With DFT (PBEsol), we obtain for the band of the wag of CH2 bonded to C and O (mixed with the umbrella of CH3 bonded to C; 3 modes per cell) at the reacting site after the step O-H* + Hf(OEt)4 → O-Hf(OEt)3* + EtOH on α-cristobalite SiO2(101) with 4.9 single silanols per nm² (1.6 nm² cell) (remark: not checked against measurements; the product may have lower forms; rough, from few k-points) an infrared intensity (per cell, summed over both in-plane directions) of 72 km/mol.
Calculations on the band of the Sn-H stretch of SnH bonded to three Si (one mode per cell) at the reacting site before the step H* + H* → H2(g) (at the two atoms of one dimer (Si-H and Sn-H)) on otherwise uncovered (001) face of silicon in its 2×1 reconstruction (computational cell 2.4 nm² in area) with DFT (PBEsol) (remark: not checked against measurements; rough, from few k-points) yield an infrared intensity (per cell, summed over both in-plane directions) of 89 km/mol.